Calculated properties

ordered ZnTe0.5Se0.5 (space group P-4m2) by r²SCAN => net magnetic moment 0.00 μB per atom